HSE06 fit to orders gives CaVO₃ (P4mm, tetragonal) (transition: Néel) a mean-field Néel temperature by the fit to orders in HSE06 of 123 K, a Curie-Weiss temperature by the fit to orders in HSE06 of -142 K, a magnon bandwidth by the fit to orders in HSE06 of 63 meV and a magnon speed by the fit to orders in HSE06 of 24.8 km/s. HSE06 fit to orders gives La₂Re₃O₉ (P3̄c1, trigonal) (transition: Néel) a mean-field Néel temperature by the fit to orders in HSE06 of 1761 K, a Curie-Weiss temperature by the fit to orders in HSE06 of -2005 K, a magnon bandwidth by the fit to orders in HSE06 of 335 meV and a magnon speed by the fit to orders in HSE06 of 74.1 km/s. HSE06 fit to orders gives CsFeO₂ (P2₁2₁2₁, orthorhombic) (transition: Néel) a mean-field Néel temperature by the fit to orders in HSE06 of 1359 K, a Curie-Weiss temperature by the fit to orders in HSE06 of -1441 K, a magnon bandwidth by the fit to orders in HSE06 of 139 meV and a magnon speed by the fit to orders in HSE06 of 46.6 km/s. HSE06 fit to orders predicts that NiFe₃O₅F (P2₁, monoclinic) (transition: Néel) has a mean-field Néel temperature by the fit to orders in HSE06 of 898 K, a Curie-Weiss temperature by the fit to orders in HSE06 of -837 K, a magnon bandwidth by the fit to orders in HSE06 of 104 meV and a magnon speed by the fit to orders in HSE06 of 27.9 km/s. Experiment gives CoRh2S4 (Fd-3m) a Curie-Weiss temperature of -400 K (spinel, Curie-Weiss range 450-800 K). HSE06 fit to orders gives spinel CoRh₂S₄ (transition: Néel) a mean-field Néel temperature by the fit to orders in HSE06 of 165 K, a Curie-Weiss temperature by the fit to orders in HSE06 of -165 K, a magnon bandwidth by the fit to orders in HSE06 of 29 meV and a magnon speed by the fit to orders in HSE06 of 13.7 km/s. HSE06 fit to orders gives MnTcO₃ (R3c, rhombohedral) (transition: Néel) a mean-field Néel temperature by the fit to orders in HSE06 of 499 K, a Curie-Weiss temperature by the fit to orders in HSE06 of -596 K, a magnon bandwidth by the fit to orders in HSE06 of 103 meV and a magnon speed by the fit to orders in HSE06 of 10.4 km/s. HSE06 fit to orders predicts that DyFeO₃ (R3c, rhombohedral) (transition: Néel) has a mean-field Néel temperature by the fit to orders in HSE06 of 744 K, a Curie-Weiss temperature by the fit to orders in HSE06 of -792 K, a magnon bandwidth by the fit to orders in HSE06 of 77 meV and a magnon speed by the fit to orders in HSE06 of 26.2 km/s. HSE06 fit to orders gives Li₂CrO₃ (Fddd, orthorhombic) (transition: Néel) a mean-field Néel temperature by the fit to orders in HSE06 of 88 K, a Curie-Weiss temperature by the fit to orders in HSE06 of 34 K, a magnon bandwidth by the fit to orders in HSE06 of 38 meV and a magnon speed by the fit to orders in HSE06 of 3.4 km/s. HSE06 fit to orders predicts that CrSi2O5 (C2/m) (transition: Néel) has a mean-field Néel temperature by the fit to orders in HSE06 of 1253 K, a Curie-Weiss temperature by the fit to orders in HSE06 of -1454 K, a magnon bandwidth by the fit to orders in HSE06 of 154 meV and a magnon speed by the fit to orders in HSE06 of 62.1 km/s. HSE06 fit to orders gives AlV₂O₄ (I4₁/amd, tetragonal) (transition: Néel) a mean-field Néel temperature by the fit to orders in HSE06 of 724 K, a Curie-Weiss temperature by the fit to orders in HSE06 of -835 K, a magnon bandwidth by the fit to orders in HSE06 of 220 meV and a magnon speed by the fit to orders in HSE06 of 41.4 km/s.